First-principles data

crystal, space group, functional, direct absorption edge (α = 1 μm⁻¹) [eV], theoretical E_onset − E_g [eV], direct absorption edge (α = 10 μm⁻¹) [eV], absorption coefficient at 589 nm from direct transitions [per μm], ideal solar conversion efficiency of a 0.5 micron thick PV cell without phonon-assisted absorption [%]
Al2SiO5, Pnnm, r²SCAN shifted to the HSE06 gap, 7.17, 0.34, 8.70, 0.00, 0.0
Ga4SnO7, Pmn21, r²SCAN shifted to the HSE06 gap, 4.25, 0.35, 4.51, 0.00, 0.0
C18H14N4O2, P-1, r²SCAN+rVV10 shifted to the HSE06 gap, 3.51, 0.16, 3.54, 0.00, 1.2
C14H12N4, P-1, r²SCAN+rVV10 shifted to the HSE06 gap, 3.51, 0.01, 3.64, 0.00, 1.2
Ra3CoNb2O9, P-3m1, r²SCAN+U shifted to the HSE06 gap, 4.01, 0.36, 4.43, 0.00, 0.0
RbYBe2Cl8, R-3, r²SCAN+rVV10 shifted to the HSE06 gap, 5.34, 0.06, 6.02, 0.00, 0.0
C2H14F4O5SZr, P-1, r²SCAN+rVV10 shifted to the HSE06 gap, 6.38, 0.05, 6.43, 0.00, 0.0
Rb2MgSe2, Ibam, r²SCAN+rVV10 shifted to the HSE06 gap, 3.64, 0.40, 4.47, 0.00, 0.7